First-principles data

r²SCAN with HSE06 band edges run on ordered Ga0.75Al0.25P (No. 215), Cu substituting for Al, chemically ordered alloy (remark: less sure for a partly filled d or f shell; may be too deep; a charge may not be stable; this method missed its lab check) finished: (0/1+) defect level above the top of the valence band = 0.04 eV, (0/1+) defect level below the bottom of the conduction band = 2.24 eV
HISS run on beta-Si3N4, vacant Si site next to interstitial H, overall spin moment 1 μB when the defect charge is 0, 0 μB when it is -1 (remark: this method missed its lab check) finished: (1-/0) defect level above the top of the valence band = 1.64 eV, (1-/0) defect level below the bottom of the conduction band = 4.99 eV
DFT-r2SCAN run on HfZrO4 (Pc), C on O's site, on the O site with 2 Hf + 2 Zr neighbours at a mean 2.19 Å, net spin 1 μB at charge +5 and 0 μB at charge +4 (remark: it has rearranged away from the named sites; one charge is never the lowest (negative U); an unsure charge correction; a lower structure may be missing; this method missed its lab check) finished: (4+/5+) defect level above the top of the valence band = 1.02 eV, (4+/5+) defect level below the bottom of the conduction band = 3.45 eV
DD-r²SCAN run on alpha-quartz SiO2 (No. 154), C substituting for O next to interstitial Na, energetically preferred configuration in each charge state (remark: not checked against measurements) finished: (1-/0) defect level above the top of the valence band = 6.23 eV, pressure coefficient of the (0/-1) charge transition level with respect to the valence band edge = 10 meV/GPa, d[E_C − ε(0/-1)]/dP = 119 meV/GPa
DD-r²SCAN run on MgO, C substituting for O, overall spin moment 2 μB when the defect charge is +2, 3 μB when it is +1 (remark: one charge is never the lowest (negative U)) finished: (1+/2+) defect level above the top of the valence band = 2.15 eV, (1+/2+) defect level below the bottom of the conduction band = 6.47 eV
DFT-HSE06 run on WO3 (No. 14), Zn substituting for W (remark: the host's gap is unsure) finished: (0/1+) defect level above the top of the valence band = 1.51 eV, (0/1+) defect level below the bottom of the conduction band = 1.66 eV, (1-/0) defect level above the top of the valence band = 1.77 eV, (1-/0) defect level below the bottom of the conduction band = 1.39 eV
DD-RSH-CAM run on zinc-blende ZnS (F-43m), interstitial Ta (remark: a lower state may be missing; spin-orbit coupling matters here, and is left out; less sure for a partly filled d or f shell; this method missed its lab check) finished: (2+/3+) defect level above the top of the valence band = 1.03 eV, (2+/3+) defect level below the bottom of the conduction band = 3.07 eV, (1+/2+) defect level above the top of the valence band = 2.91 eV, (1+/2+) defect level below the bottom of the conduction band = 1.18 eV, (1-/1+) defect level above the top of the valence band = 3.77 eV, (1-/1+) defect level below the bottom of the conduction band = 0.32 eV
DFT-HSE06 run on alpha-GeTe, O substituting for Te (remark: spin-orbit coupling matters here, and is left out; this method missed its lab check) finished: (2-/0) defect level above the top of the valence band = 0.33 eV, (2-/0) defect level below the bottom of the conduction band = 0.39 eV, (3-/2-) defect level above the top of the valence band = 0.34 eV, (3-/2-) defect level below the bottom of the conduction band = 0.38 eV